orthorhombic strontium plumbate(100) surface (space group Pnma), top layer 2 O, then SrO, from the bulk band edges by DFT-HSE06 => electron affinity χ 5.77 eV